First-principles data

## C$_3$Ga$_2$Mn$_4$Nb (space group R$\bar{3}$m), double counting: fixed, bands: r2scan, kelvin: 600
r²SCAN+DMFT at 600 K with a fixed double counting results
magnetic-ion contribution to the states at the poorer edge of the DMFT gap (0 if there is no gap or a wide band sets it): 0.00 %

## TaN (tantalum(III) nitride) (space group P3m1), along: 0 0 1
r²SCAN results
ideal tensile strength in the [001] direction: 103.8 GPa
tensile strain at maximum stress: 22 %

## As$_2$CoO$_4$ (space group P4$_2$/mbc)
r²SCAN+U results
highest magnetic moment on any atom: 2.59 μ_B
magnetic polarization J: 0.00 T
ferromagnetic stabilization energy relative to the lowest competing magnetic order: -6 meV per magnetic atom

## AlLaMn$_3$N$_4$ (space group P$\bar{4}$)
r²SCAN results
ρ: 5.92 g/cm3
energy relative to the most stable decomposition products: 68 meV per atom
cohesive energy per atom: 5.01 eV per atom

## CFeSc (space group P4$_2$/mmc)
r²SCAN results
average volume per atom: 13.5 A^3/atom

## cuprite red copper oxide
r²SCAN results
incompressibility: 127 GPa
measured: bulk modulus 105.7 GPa (Cu2O type, 293 K, adiabatic, Hill average from single-crystal elastic constants, ultrasonic pulse)

## Cd$_2$MgTe$_4$Zn (space group I$\bar{4}$2m)
HSE results
calculated E$_g$: 2.04 eV

## KMn$_2$P$_3$Zn$_2$ (space group R$\bar{3}$m)
r²SCAN results
ρ: 3.85 g/cm3
cohesive energy per atom: 3.00 eV per atom

## Ba$_3$Cu$_2$Ga (space group C2/m)
r²SCAN results
average volume per atom: 37.7 A^3/atom

## NaLiCuOF2 (space group P1)
r²SCAN results
formation enthalpy: -2.24 eV per atom

## As$_3$Fe$_4$Li$_3$P (space group P4mm)
r²SCAN results
rigidity modulus: 29 GPa
Young's modulus of elasticity: 72 GPa

## Nb5CdGa3 (space group P63/mcm)
r²SCAN+rVV10 results
calculated E$_g$: 0.00 eV